Computed values

WNi2Ir2 [C2/m] / r²SCAN / maximum ρλ over the transport axes: 10.7 ×10⁻¹⁶ Ω m² / current spin polarisation P: 10 %